Computed values

When an In atom (bonded to 4 O; 3.53 Å from the defect) at an O vacancy holding two H (charge +2; as one H on metal and a hydroxyl; the missing O was bonded to 1 In, 1 Ga and 2 Zn; nearest metals Ga at 1.9 Å, Zn at 2.0 Å, In at 2.6 Å, Ga at 3.3 Å and Zn at 3.5 Å) in amorphous In-Ga-Zn-O (In:Ga:Zn = 1:1:4) is calculated with r2SCAN (remark: such values missed their lab check, which had only other elements; a learned potential made the glass; the structure isn't a minimum in HSE06), the ¹¹⁵In quadrupolar coupling constant C_Q is -174 MHz and the EFG asymmetry parameter η is 0.41.